Ge2S3Se (space group P3m1); vdW-DF-C09; atomic volume 20.3 Å3/atom